Simulation summary

As substituting for Si in Ti5Ge2Si in Fmmm (1 in 4) was studied in DFT (PBEsol), where its energy of substitution equals -0.7 eV.

S substituting for Te (site 1 of 2) in SrSn2Te3 in C2/m (1 in 15) was studied in optB86b-vdW (remark: doubtful: it includes the strain energy of another functional's geometry), where its energy of substitution equals -0.5 eV.

Ni substituting for As in AsNbO4 in P-1 (1 in 6) was studied in DFT (r2SCAN) (remark: doubtful: it includes the strain energy of another functional's geometry), where its energy of substitution equals 2.6 eV.

Within DFT (r2SCAN), a Sn_Al center in Ti2AgAl3 in R-3m (1/12 substitution) is found to have an energy of substitution of 1.0 eV.

Within MACE-MPA-0 (machine-learned potential), Sn substituting for Al in Na2Al2SSe3 in C2 (1 in 8) is found to have an energy of substitution of 1.8 eV.

A Zr_Ca center in CaAgZn4 in F-43m (1/4 substitution) was studied in WC (remark: doubtful: it includes the strain energy of another functional's geometry), where its energy of substitution equals 0.4 eV.

Within hybrid DFT (HSE06), a Se_Cl center in Sr3SiCl2 in C2/m (1/10 substitution) is found to have an energy of substitution of 0.0 eV.

Within vdW-DF-C09, a Hf_Bi center in Na2InBiI6 in R3 (1/4 substitution) (remark: doubtful: it includes the strain energy of another functional's geometry) is found to have an energy of substitution of -1.0 eV.

A S_Se center in NiAs-type TiSe in P6_3/mmc (1/18 substitution) was studied in PET-OMAD-S (machine-learned potential), where its energy of substitution equals -0.7 eV.

Within DFT (PBEsol), an In_Au center (site 3 of 4) in Au4Ga3Sb3 in P3m1 (1/12 substitution) is found to have an energy of substitution of 0.8 eV.

Within hybrid DFT (HSE06), As substituting for N (site 4 of 4) in Ga3AlN4 in R3m (1 in 16) (remark: doubtful: it includes the strain energy of another functional's geometry) is found to have an energy of substitution of 4.6 eV.

A P_Cu center in Ca2CuO3 in Immm (1/5 substitution) was studied in r2SCAN+D3(BJ)-ATM, where its energy of substitution equals -1.6 eV.

Within TM, a Ti_Nb center (next to 2 Au and 12 Nb) in Nb3Au2 in I4/mmm (1/15 substitution) (remark: doubtful: it includes the strain energy of another functional's geometry) is found to have an energy of substitution of 0.2 eV.

Zn substituting for Mn in Cs2MnF5 in P4/mmm (1 in 4) was studied in r2SCAN+rVV10 (remark: not the ground state), where its energy of substitution equals 1.9 eV.

An Ag_Ga center in ZnGa2O4 in I4_1/amd (1/8 substitution) was studied in DFT (PBEsol), where its energy of substitution equals 5.7 eV.

Sc substituting for Y (site 2 of 2) in Y3GeTe2 in C2/m (1 in 18) was studied in rev-vdW-DF2 (remark: doubtful: it includes the strain energy of another functional's geometry), where its energy of substitution equals 0.5 eV.

An Au_Cu center (site 2 of 2) in PtCu3 in I4/mmm (1/24 substitution) was studied in mBEEF (remark: doubtful: it includes the strain energy of another functional's geometry), where its energy of substitution equals 0.3 eV.

Within DFT (r2SCAN), a Cd_Ta center (3-fold site) in hexagonal perovskite Ba5Ta4O15 (1/4 substitution) is found to have an energy of substitution of 12.0 eV.

An As_S center in alpha-SnS (1/16 substitution) was studied in PET-MAD-S 1.6 (machine-learned potential), where its energy of substitution equals 1.4 eV.

Within MACE-MPA-0 (machine-learned potential), P substituting for N (next to 2 Fe) in Ca2FeN2 in C2/m (1 in 12) (remark: not the ground state) is found to have an energy of substitution of 0.5 eV.

Within r2SCAN+D3(BJ)-ATM+SOC, an Al_Zn center (next to 4 Hf, 4 Y and 3 Zn) in Y2Hf3Zn2 in R3m (1/8 substitution) (remark: doubtful: it includes the strain energy of another functional's geometry) is found to have an energy of substitution of -0.1 eV.

A Ge_Si center in CoAl6Si2 in P31m (1/12 substitution) was studied in BLYP (remark: doubtful: it includes the strain energy of another functional's geometry), where its energy of substitution equals 0.0 eV.

Within hybrid DFT (HSE06), a Ni_Cu center (site 2 of 2) in CuBiO2 in P-1 (1/6 substitution) (remark: doubtful: it includes the strain energy of another functional's geometry) is found to have an energy of substitution of -0.2 eV.

An In_Ga center in cubic GaAs (1/27 substitution) was studied in hybrid DFT (HSE06) (remark: doubtful: it includes the strain energy of another functional's geometry), where its energy of substitution equals 0.4 eV.

Within DFT (PBEsol), a Ga_Hg center (next to 2 Se and 2 Te) in Cd2Hg4Se3Te3 in Cm (1/12 substitution) (remark: doubtful) is found to have an energy of substitution of -0.2 eV.

A Sb_Sn center in zinc-blende SiSn (1/16 substitution) was studied in DFT (PBEsol), where its energy of substitution equals 0.8 eV.

Within DFT (r2SCAN), a Cu_Ir center (site 1 of 4) in Sc2HfIr9 in P4/mmm (1/18 substitution) is found to have an energy of substitution of 0.7 eV.

A Te_Se center (site 2 of 3) in SnPSe3 in P2_1/c (1/24 substitution) was studied in r2SCAN+rVV10 (remark: doubtful: it includes the strain energy of another functional's geometry), where its energy of substitution equals 0.5 eV.

Within DFT (PBEsol), a Sn_Ir center in CsCl-type IrAl (1/16 substitution) is found to have an energy of substitution of 4.3 eV.

Within DFT (PBEsol), Nb substituting for Ta in ZrTa4 in I4/m (1 in 20) is found to have an energy of substitution of -0.1 eV.

Within OFR2, a P_Ge center (site 4 of 8) in Sn3Ge8Si in P3m1 (1/24 substitution) (remark: doubtful: it includes the strain energy of another functional's geometry) is found to have an energy of substitution of 0.1 eV.

A La_Ba center in Ba2SrS3 in P-3m1 (1/18 substitution) was studied in PET-OMAD-S+D3(BJ) (machine-learned potential), where its energy of substitution equals 0.0 eV.